| Crystal | Case | Functional | Remark | Result |
|---|---|---|---|---|
| substrate-free HfO2 film 6 cation layers thick, cut parallel to the (001) plane of the antipolar Pbca crystal | bare surfaces, (hkl) referred to 10.0 × 5.2 × 5.0 Å, 1 Si-for-Hf substitution per 52 Å² cell, dopants in the outermost cation layer | PBEsol on r²SCAN+rVV10 geometries | not checked against measurements | solution energy with α-cristobalite consumed and monoclinic HfO2 released -0.349 eV per Si; change in vacuum-level offset upon doping (face nearer the dopants minus far face) -1.23 eV |
| freestanding Hf0.5Zr0.5O2 membrane with (-111) faces and 6 cation layers, derived from the monoclinic P21/c polymorph | Hf and Zr in alternate planes, with 2 H2O taken up on each face, doped with 1 Si for Hf per 44 Å² cell, dopants in the middle layers | PBEsol on r²SCAN+rVV10 geometries | not checked against measurements | solution energy with α-cristobalite consumed and monoclinic HfO2 released 1.984 eV per Si |